Computed values

We ran hybrid DFT (HSE06) on an Al vacancy near the interface of pseudomorphic Al0.5Ga0.5N on GaN(0001) (6.0 Å deep in Al0.5Ga0.5N, from interface 2 (N-polar (000-1) GaN against Al0.5Ga0.5N), 4-fold N coordinated) (remark: one site in one model; a metastable level; a broken-symmetry spin state; this method missed its lab check) and found that its position of the vertical +1 → 0 level above the top of the valence band of GaN is 0.88 eV, its reorganization energy in the final charge state, q = +1 → 0 is 0.38 eV, its position of the vertical 0 → +1 level above the top of the valence band of GaN is 0.14 eV, its reorganization energy in the final charge state, q = 0 → +1 is 0.37 eV and its total mass-weighted displacement, +1/0 is 1.4 amu^½ Å.
We ran hybrid DFT (HSE06) on an As vacancy near the interface of pseudomorphic In0.5Al0.5As on In0.5Ga0.5As(001) (9.5 Å into In0.5Ga0.5As from interface no. 2, site having 2 Ga and 2 In atoms as bonding partners) (remark: one site in one model; a metastable level; this method missed its lab check) and found that its ε(+3/+2) − E_VBM, In0.5Ga0.5As is 0.01 eV, its Ec − E(+3/+2), In0.5Ga0.5As is 0.51 eV, its ε(+3/+2) − E_VBM, In0.5Al0.5As is 0.23 eV and its Ec − E(+3/+2), In0.5Al0.5As is 1.10 eV.
When Ru_Zr in monoclinic zirconium dioxide (charge +1, spin 3/2, about C1 symmetry, nucleus: Zr with 7 O at 2.05 to 2.33 Å, 3.37 Å from the atom with the most spin) is calculated with r2SCAN on HSE06 geometries (remark: not checked against measurements), the e²qQ/h (⁹¹Zr) is -29.3 MHz.
We ran r2SCAN-D4//ωB97X-D3(BJ) on the pre-reactive complex for the protonolysis reaction Hf(CH3O)3(OH) + H2O → Hf(CH3O)2(OH)2 + CH3OH in the gas phase (multiplicity = 1) (remark: not checked against measurements) and found that its H_rel (298 K, separated reactants as zero) is -53.0 kJ mol⁻¹.
We ran PBEsol + non-self-consistent spin-orbit coupling on rescaled r2SCAN geometries on a suspended 0.8 nm diameter [100]-oriented nanowire of tetragonal W2N (ditungsten nitride) (I41/amd, #141) (longitudinal transport at 300 K, one 18-atom W12N6 unit per period) (remark: not checked against measurements; partly reconstructed from the ideal cut) and found that its conductance in the ballistic limit (Fermi energy shifted by -0.2 eV) is 5.25 G₀, its conductance in the ballistic limit (Fermi energy shifted by -0.1 eV) is 5.50 G₀, its conductance in the ballistic limit (Fermi energy shifted by +0.1 eV) is 4.70 G₀ and its conductance in the ballistic limit (Fermi energy shifted by +0.2 eV) is 3.90 G₀.
We ran RPBE ΔSCF on r2SCAN+rVV10 geometries on an N atom (bonded to 2 C and Zr) of intact adsorbed ZrCp(NMe2)3 on clean (010)-oriented NiSi surface (Pnma convention, b shorter than a and c) (areal coverage of 0.44 per square nanometer) (remark: not checked against measurements; the thin slab distorts; the surface is metastable, as it has a lower form; partly dissociated, with a bond stretched by over 18%) and found that its core-level N 1s binding-energy shift (relative to N bonded to 2 C and Zr in gaseous ZrCp(NMe2)3, a mean over 3 such atoms, after adding the adsorbate-free surface's work function) is -0.16 eV.
When one Kr atom in a-GeSe2 (at one cell's bottleneck, in a ring of 10 Ge and 10 Se atoms, centred 2.55 Å from the nearest atom of the undisturbed glass, closest contact Kr to Se 3.10 Å) is calculated with r2SCAN+rVV10 (remark: a learned potential made the glass), the diffusion jump length λ is 6.4 angstrom, the maximum net displacement of a glass atom in the jump over the barrier is 0.4 angstrom, the diffusion barrier of that individual hop from its less stable site, with coarser settings is 0.79 eV and the ETS − E(deeper site) for that single hop at coarser settings is 0.86 eV.
When 3-layer GaSe in the AbbA/CaaC/AbbA configuration (bottom-up stacking notation, uppercase anions) is calculated with optB86b-vdW (remark: not checked against measurements; sensitive to the choice of valence shells), the per-interface interlayer cohesive energy is 18.70 meV/Å^2.
When interstitial C in the Ti(0001) subsurface (areal carbon concentration 1.9 nm⁻², lowest-energy configuration with the atom 2.15–4.3 Å below the surface) is calculated with rev-vdW-DF2 (remark: magnetic, but relaxed without spin), the lowest of three vibrational eigenfrequencies with only the C atom free to move is 550 cm^-1, the middle of the three vibrational frequencies of C (host atoms fixed) is 555 cm^-1 and the C vib. freq. (fixed host, max. of 3 modes) is 596 cm^-1.
We ran binary-encounter-Bethe (BEB) theory on G0W0 levels//ωB97X-D3(BJ) on gaseous Al(OEt)3 (name: triethoxoaluminium) (remark: not checked against measurements) and found that its total ionisation cross section σ_ion for 100 eV electrons is 25.0 Å², its total ionisation cross section σ_ion for 200 eV electrons is 20.2 Å², its total ionisation cross section σ_ion for 500 eV electrons is 12.0 Å² and its total ionisation cross section σ_ion for 1000 eV electrons is 7.31 Å².
When the aqueous cleavage of the Si-O bond of Si(CH3)2-O in the ring Si(CH3)2O(SiH2O)2 (a cluster model of a low-k organosilicate) by H3PO4 (3 further explicit waters, etchant at 1 mol/L, direct path with no adduct) is calculated with ωB97M-V/C-PCM//B3LYP-D4 (remark: this method missed its lab check), the ΔG‡(25 °C, largest rise from reactants or any earlier minimum) is 110.2 kJ mol⁻¹ and the per-bond log10 TST rate (rate in s⁻¹) for 1 M etchant at T = 25 °C is -6.5.
We ran r2SCAN+rVV10 on Au_Al in cubic ordered In0.75Al0.25As (P-43m, #215) (atomically ordered alloy) (remark: this charge state isn't settled) and found that its gold Bader net charge at a total defect charge of 0 is -0.22 e.
We ran r2SCAN+rVV10 on the band of the O-H stretch of weakly hydrogen-bonded OH bonded to Hf and Si (one mode per cell) at the reacting site after the step Ta-O-H* + HfCl4 → Ta-O-HfCl3* + HCl (earlier: TaCl5 binds at O-H and loses Cl as HCl, then H2O replaces the grafted group's Cl with OH, releasing HCl (four times)) on Q³ α-cristobalite SiO2(101) surface (4.9 SiOH nm⁻²) (slab model with a cell area of 1.6 nm²) (remark: such values missed their lab check in r2SCAN+rVV10; the product may have lower forms) and found that its harm. freq. is 3568 cm^-1 and its harmonic band position after H → D exchange is 2597 cm^-1.
When platinum diffusion by exchange with a vacancy in cubic Mo3Al (Pm-3n, #223) (occupying the Mo lattice site, associated with a missing Mo atom) is calculated with optB86b-vdW on r2SCAN geometries (remark: not checked against measurements; an upper bound; activation energies built on it missed their lab check), the migration energy along [010] is 3.32 eV, the upper-bound activation energy for migration in three dimensions is 3.65 eV and the energy of the highest solute–vacancy exchange transition state above the lowest-energy solute–vacancy pair is 2.62 eV.
When (0001)-oriented wurtzite Ga0.67Sc0.33N between short-circuited nitrogen-terminated ZrN(111) electrodes (idealized single-domain stack with sharp interfaces, film of 8 cation planes with minority cations ordered in zigzag chains, its in-plane lattice imposed on ZrN (NaCl prototype)) is calculated with LDA on r2SCAN+rVV10 geometries (remark: the same calculation in HSE06 missed its lab check; an electrode reconstructed), the Φn (P pointing away from the interface) is 2.71 eV, the φBn at the interface where P points from the film into the electrode is 1.30 eV, the EF − EV at the interface that the polarisation points away from is 0.30 eV and the hole Schottky barrier height with polarization pointing toward the interface is 1.71 eV.
We ran DFT (r2SCAN) on O solute diffusion in the bcc Ta lattice (remark: this method missed its lab check) and found that its energy barrier for interstitial O migration is 1.07 eV.
When C_i in cubic MgO (magnesium oxide) (Fm-3m, #225) (+4 charge state, excluding phonon scattering by free carriers) is calculated with HSE06 (partly with r2SCAN force constants) + T-matrix and Boltzmann transport (remark: the same calculation in r2SCAN missed its lab check on dopants that give free carriers; the defect's scattering is probably a little low), the phononic thermal conductivity at 300 K with 1 × 10¹⁷ defects per cubic centimeter is 54.8 W/mK, the κL at 300 K with 1 × 10¹⁸ defects/cm³ is 54.4 W/mK, the lattice thermal conductivity κl (300 K, 1e19 defects/cm³) is 50.6 W/mK, the κph (T = 300 K, N_def = 1 × 10²⁰ cm⁻³) is 33.3 W/mK and the lattice thermal conductivity (LTC) with 1 × 10^21 defects/cm^3 at T = 300 K is 13.4 W/mK.
When an O vacancy with 2 N in place of 2 O beside it near the interface of amorphous HfO2 on monolayer WS2 (1.1 Å into the a-HfO2 from interface 1) is calculated with HISS (remark: one site in one model; involves a charge at which two N have bonded as N2 or its anion; the defect moves or rebonds away from this site; includes a wider rearrangement of the stack; the same calculation in HSE06 missed its lab check), the (+6/+5) charge transition level above the VBM of monolayer WS2 is 1.11 eV and the (+5/0) charge transition level above the VBM of monolayer WS2 is 1.52 eV.
We ran DFT (r2SCAN) on ordered Ir-for-Cu substitution (1 per 16 Cu sites) in Cu (copper) (Fm-3m, #225) (neutral Cu15Ir cell of space group Im-3m, uniaxial tension along [110], other stress components relaxed) and found that its σ_true at 8.8% tensile strain is 5.48 GPa and its σ_true at 10% tensile strain is 4.81 GPa.
When Fe on Ge's site in rutile GeO2 (P42/mnm) (charge -1, spin 5/2, about D2h symmetry, nucleus: O with 2 Ge at 1.83 Å and 1 Fe at 1.99 Å, 1.99 Å from the atom with the most spin, mean of 2 alike) is calculated with DD-PBE0 on HSE06 geometries, the Fermi contact hyperfine coupling a_iso of ¹⁷O is -16.1 MHz, the anisotropic ¹⁷O hyperfine coupling constant b (A∥ = a + 2b) is -2.26 MHz, the quadrupolar coupling constant χ of oxygen-17 is 6.87 MHz and the integrated spin magnetization in the atom's Voronoi volume is 0.082 electrons.
We ran r2SCAN+rVV10 on a surface O atom (bonded to N and 2 Hf; accepting an H bond from O; 0.6 Å below the adsorbate-free surface's top heavy atom) beside reacted ClF3 (split into ClF (with no bond to the surface) and 2 × F (on Hf)) on aminated monoclinic HfO2(001), with 3.8 bridging NH2 and 3.8 bridging OH per nm² (coverage 0.95 per nm²) (remark: the surface is metastable, as it has a lower form; other products may be lower) and found that its interatomic distance between bonded O and N atoms is 1.45 angstrom, its minimum O–Hf bond length is 2.16 angstrom, its longest O–Hf bond length is 2.33 angstrom and its H···A distance as acceptor A in O–H···A is 1.78 angstrom.
When Si–N bond cleavage in Si(NH2)3-NH2 (silicon nitride cluster model) via acid hydrolysis with aqueous H3O⁺ (2 extra explicit H2O, [etchant] = 1 M, associative pathway) is calculated with ωB97M-V/SMD//B3LYP-D4 (remark: this method missed its lab check; ωB97M-V's Si-N barriers are far below those from measured etch rates), the gas-phase electronic contribution to ΔG‡ at 25 °C is 31.0 kJ mol⁻¹, the continuum solvation term of the activation Gibbs energy ΔG‡ at 25 °C is 19.7 kJ mol⁻¹, the zero-point component ΔE_ZPE of the Gibbs activation energy at 25 °C is -12.1 kJ mol⁻¹, the ΔH_therm contribution to ΔG‡(25 °C) is 2.8 kJ mol⁻¹ and the activation entropy term −TΔS‡ at 25 °C is -6.9 kJ mol⁻¹.
When Mn/Au(100) (single adatom) is calculated with transition-state theory on r2SCAN+rVV10 (remark: this method missed its lab check on barriers; the prefactor is assumed, and may be tenfold off), the site-exchange rate per path with a top-layer atom, 25 °C is 6.2e+08 s⁻¹, the site-exchange rate per path with a top-layer atom, 100 °C is 3.7e+09 s⁻¹, the site-exchange rate per path with a top-layer atom, 250 °C is 2.8e+10 s⁻¹ and the site-exchange rate per path with a top-layer atom, 400 °C is 8.6e+10 s⁻¹.
When the 8-formula-unit perovskite BaZrO3 cell containing 1 Y in place of Zr and 1 H on interstitial sites (lowest-energy configuration found, zero stress, space group P1) is calculated with r2SCAN+rVV10 (remark: not checked against measurements), the calculated band gap is 3.70 eV.